With PBE, we obtain for KBa2CuO3 (space group P4/mmm, #123) a share of O p in the valence edge of 50 % and a share of Cu d in the valence edge of 46 %.